rearranged form of amorphous InGaZnO4 with OH, then modified (added HF: 3.4 per nm²), recoil ejection of Zn from the surface, kick along the outward normal to the Zn atom, which has 3 Zn-O and 1 Zn-F bonds to the surface and lies 1.29 Å below the highest atom, 1.16 nm² cell at 0 K, one trajectory after a recoil of 10.38 eV, the departing fragment being the kicked atoms with any ligands that hung on them, less any that have broken away / r2SCAN molecular dynamics (remark: may be off, as the trajectory didn't conserve energy well; a learned potential made the glass) / rise of the departing fragment (at 194.8 fs) 3.51 Å / rise of the departing fragment (at 221.8 fs) 4.02 Å / rise of the departing fragment (at 251.83 fs) 4.51 Å / rise of the departing fragment (at 285.1 fs) 5.01 Å
hydroxylated monoclinic HfO2(001), with 7.6 bridging OH per nm², then modified (OH replaced by F: 5.7 per nm²), recoil ejection of Hf from the surface, kick along the outward normal to the Hf atom, which has 4 Hf-O and 2 Hf-F bonds to the surface and lies 1.16 Å below the highest atom, 1.06 nm² cell at 0 K, one trajectory after a recoil of 21.52 eV, the departing fragment being the kicked atoms with any ligands that hung on them, less any that have broken away / r2SCAN molecular dynamics (remark: may be off, as the trajectory didn't conserve energy well) / rise of the departing fragment (at 281.5 fs) 6.51 Å / rise of the departing fragment (at 310 fs) 7.02 Å / rise of the departing fragment (at 334 fs) 7.53 Å